First-principles data

Within PBEsol on r2SCAN+rVV10 geometries, a freestanding anatase (I41/amd) TiO₂ (101) slab with 6 cation layers (bare 2×1 supercell of 39 Å² with 1 Ce substituting for Ti, dopants in cation layer 2 from the surface) (remark: the same calculation in r2SCAN+rVV10 missed its lab check) is found to have a segregation energy from the film's middle (negative if favorable) of -0.080 eV per Ce.